Neutral v_O in orthorhombic BaLu₂O₄ [Pnma] (Wyckoff 4c, x = 0.29, y = 0.25, z = 0.85, oxygen-rich) was studied in DFT-r2SCAN, where its defect formation energy equals 7.0 eV.